When an O atom (bonded to 1 In, 1 Ga and 2 Zn; 2.54 Å from the defect) at an O vacancy holding two H (charge +2; as one H on metal and a hydroxyl; the missing O was bonded to 2 Ga and 1 Zn; nearest metals Ga at 1.8 Å, Zn at 2.0 Å, Ga at 2.7 Å, Zn at 3.1 Å and Zn at 3.6 Å) in amorphous InGaZnO4 of low density (5.24 g/cm³) is calculated with LAK on r2SCAN geometries (remark: such values missed their lab check; a learned potential made the glass), the quadrupole coupling C_Q of ¹⁷O is 1.03 MHz. When an O atom (bonded to 1 Ga and 2 Zn; 3.34 Å from the defect) at an O vacancy holding two H (charge +2; as one H on metal and a hydroxyl; the missing O was bonded to 2 In and 2 Zn; nearest metals Zn at 1.8 Å, In at 2.1 Å, In at 2.4 Å, Zn at 3.0 Å and Ga at 3.4 Å) in amorphous mixed oxide of indium, gallium and zinc in the atomic proportions 1:1:2 is calculated with LAK on r2SCAN geometries (remark: such values missed their lab check; a learned potential made the glass), the quadrupole coupling C_Q of ¹⁷O is 3.71 MHz. We ran r²SCAN on an O atom (bonded to 2 Ga and 2 Zn; 2.90 Å from the defect) at an O vacancy holding one H (charge +1; as H on metal; the missing O was bonded to 3 In and 1 Ga; nearest metals Ga at 1.8 Å, In at 2.4 Å, In at 2.5 Å, In at 2.5 Å and Ga at 3.6 Å) in amorphous mixed oxide of indium, gallium and zinc in the atomic proportions 2:1:2 (remark: such values missed their lab check; a learned potential made the glass) and found that its quadrupole coupling C_Q of ¹⁷O is 2.53 MHz and its field-gradient asymmetry η is 0.70. When an O atom (bonded to 2 In and 1 Zn; to 3 In and 1 Zn without the defect; 2.50 Å from the defect) at an O vacancy (charge +2; the missing O was bonded to 2 In and 1 Ga; nearest metals In at 2.3 Å, In at 2.4 Å, Ga at 2.6 Å, Zn at 3.4 Å and Ga at 3.5 Å) in amorphous mixed oxide of indium, gallium and zinc in the atomic proportions 3:1:2 is calculated with HSE06 on r2SCAN geometries (remark: such values missed their lab check; a learned potential made the glass), the quadrupole coupling C_Q of ¹⁷O is 5.29 MHz. When an O atom (bonded to 1 In and 3 Ga; 3.27 Å from the defect) at an O vacancy (charge +2; the missing O was bonded to 1 In and 2 Ga; nearest metals In at 1.8 Å, Ga at 1.9 Å, Ga at 2.2 Å, Ga at 3.5 Å and Zn at 3.7 Å) in amorphous mixed oxide of indium, gallium and zinc in the atomic proportions 1:2:1 is calculated with HSE06 on r2SCAN geometries (remark: such values missed their lab check; a learned potential made the glass; includes a lasting rearrangement of the glass; the sign means little, as η is near 1), the quadrupole coupling C_Q of ¹⁷O is 2.75 MHz.